First-principles data

Co1 Ga8 Y2 in P4/mmm, +2.4% (110) biaxial strain, out-of-plane dimension fixed by PBE => density of states within about 0.4 eV of the Fermi level 0.347 states/eV per atom